Simulation summary

With r2SCAN+rVV10, we obtain for the 180° DW on (010) in o-HfO2 (Pca21) (biaxially strained by -1% in the plane normal to the polar axis, with the tetragonal pattern kept and the polar layers offset by half a cell) a lav(Hf), domain interior of 2.134 Å, a mean bond length of Hf at the wall of 2.168 Å and a mean Hf bond length at the transition state for domain-wall motion of 2.124 Å.